Calculations on Zn2NI (space group Pnma) with r2SCAN yield a calculated electronic band gap of 2.31 eV.
With HSE06, we obtain for Cu2ZnO2 (space group P4_12_12, no. 92) a calculated electronic band gap of 1.76 eV.
With DD-r²SCANH with spin-orbit coupling, we obtain for Pb7Th3Si6O25 (space group P1, no. 1) a calculated electronic band gap of 4.79 eV.
Calculations on KNbO3 (space group R3m, no. 160) with HSE06 yield a calculated electronic band gap of 3.94 eV.
Calculations on Li3NbO4 (space group Pmn2_1, no. 31) with DD-r²SCANH with spin-orbit coupling yield a calculated electronic band gap of 8.96 eV.
With r²SCANh, we obtain for La3Ti2N5I2 (space group I4/mmm, no. 139) a calculated electronic band gap of 2.06 eV.
With HSE06, we obtain for I-AuBr a calculated electronic band gap of 2.62 eV.
With r2SCAN, we obtain for ThMnCoSi2 (space group I4/mmm, no. 139) a calculated electronic band gap of 0.00 eV.
With r²SCAN+U, we obtain for MnGaF3 (space group Cmcm) a calculated electronic band gap of 2.75 eV.
Calculations on BeCN2 (space group I-4m2, no. 119) with DD-r²SCANH yield a calculated electronic band gap of 6.31 eV.
Calculations on HfZrO4 (space group I-4m2, no. 119) with DD-RSH-CAM with spin-orbit coupling yield a calculated electronic band gap of 7.23 eV.
With HSE06, we obtain for TlAlSi2Te5 (space group P1, no. 1) a calculated electronic band gap of 1.28 eV.